First-principles data

Calculations on inverse perovskite Tb3InN with r²SCAN yield a partial DOS of Tb 5d states at EF per eV and Tb atom of 0.56, a partial DOS of In 5s states at EF per eV and In atom of 0.001, a partial DOS of In 5p states at EF per eV and In atom of 0.011 and a partial DOS of N 2p states at EF per eV and N atom of 0.035.